Simulation summary

α-quartz SiO2 [P3221], Pt on Si's site, net spin 1 μB at charge -3 and 0 μB at charge -4 by r²SCAN (remark: one charge is never the lowest (negative U); an unsure charge correction; this method missed its lab check) → (-3/-4) charge transition level above the VBM 6.33 eV, (-3/-4) charge transition level below the CBM 0.28 eV
(110) face of bare molybdenum, ordered monolayer of the amine C12H27N (R-NH2 → RNH2*, R = dodecyl) by BEEF-vdW on rev-vdW-DF2 geometries (remark: this kind of calculation missed its lab check) → surface density that minimises the energy per adsorbed molecule (3.58, 4.09 and 4.77 compared) 3.58 molecules/nm²
SiH₃I on the Si/Ti-terminated C54 TiSi₂(131) surface (a < b < c setting) by rev-vdW-DF2 (remark: this method missed its lab check on binding energies; some starts fell apart, so it may be short-lived) → harmonic-oscillator adsorption free energy at 10 Pa, 200 °C -0.52 eV, harmonic-oscillator adsorption free energy at 10 Pa, 300 °C -0.26 eV, harmonic-oscillator adsorption free energy at 10 Pa, 400 °C -0.01 eV
amorphous InZnO_x (In/Zn = 2/1), In atom (bonded to 5 O at 2.06 to 2.30 Å), undefected host, quenched structure no. 1 by LAK on r2SCAN geometries (remark: such values missed their lab check, which had only other elements; a learned potential made the glass) → QCC C_Q for In-115 162 MHz
CCN* dissociation into CN* and C* on the Al-terminated RuAl(100) surface by RPBE//rev-vdW-DF2 (remark: not checked against measurements) → reaction energy with each species adsorbed separately 0.49 eV
gas-phase DEA channel GaH(OH) + e⁻ → GaH⁻ + OH by ωB97M-V//ωB97X-D3(BJ) (remark: not checked against measurements) → thermochemical threshold at 0 K 2.80 eV
Cl-covered NiAl(110) at a coverage of 1.1 Cl atoms/nm², starting from the clean surface, removal of one surface atom as Ni(g), A = 0.92 nm² per surface cell by r2SCAN+rVV10 (remark: not checked against measurements; an upper bound) → lowest-energy removal cost among the sites examined, any ligands taken off the surface 5.46 eV
the gas-phase dissociative ionization e⁻ + PHF → PH + F⁺ + 2 e⁻ by CCSD(T)//ωB97X-D3(BJ) (remark: not checked against measurements) → thermochemical threshold at 0 K 21.96 eV
hydroxylated bixbyite In₂O₃(111) with 3.4 bridging OH/nm², reaction O-H* + ZnCl2 → O-ZnCl* + HCl (first ligand exchange), lateral cell area of 1.78 nm² by RPBE//r2SCAN+rVV10 (remark: r2SCAN+rVV10 missed its lab check on barriers) → activation energy from the adsorbed state 1.52 eV, apparent barrier referenced to separated reactants 0.60 eV, Eb,rev from an intermediate state 0.21 eV, overall energy barrier including desorption (largest rise from any state to a later one) 1.52 eV
gas-phase dissociation ZrCp(OH) → ZrCp + OH by ωB97M-V//ωB97X-D3(BJ) (remark: not checked against measurements; a ground state's spin is unsure) → bond dissociation energy at 0 K 5.68 eV
Cp adsorbed on Al-terminated γ-TiAl(110) by RPBE//rev-vdW-DF2 (remark: the same calculation in rev-vdW-DF2 missed its lab check) → E_form using CH₄ gas and H₂ gas as references 6.55 eV
bare W(110), reaction HfCp2Me2 → Hf(C5H5)2Me* + Me* (HfCp2Me2 = bis(cyclopentadienyl)dimethylhafnium) at a full inhibitor layer of pyridine (bound by pyridine → C5H4N* + ½ H2; 4.7 per nm²), less one molecule per cell,, 1.48 nm² cell, gas at 10 Pa by transition-state theory on rev-vdW-DF2//r2SCAN+rVV10 (remark: not checked against measurements; a product has no bond to the surface, and might desorb; an unconfirmed saddle; the product can fall back, so it assumes a further step that takes 1 s; with estimated vibrations) → log10 of the net turnover frequency in s⁻¹ at 150 °C, neglecting competing reactions -19.1, log10 of the net turnover frequency in s⁻¹ at 250 °C, neglecting competing reactions -18.6, log10 of the net turnover frequency in s⁻¹ at 350 °C, neglecting competing reactions -18.2